Compound	Case	Functional	Remark	Dissociation energy D_0 [eV]
gas-phase dissociation Mo(CNMe)⁻ → Mo + CNMe⁻ (as loosely held pieces)	CNMe: methyl isocyanide	ωB97M-V//ωB97X-D3(BJ)	not checked against measurements; spin-contaminated	1.54
gas-phase dissociation GeH3(NEt2)⁺ → GeH2(NEt2)⁺ + H	-	ωB97M-V//ωB97X-D3(BJ)	not checked against measurements	2.12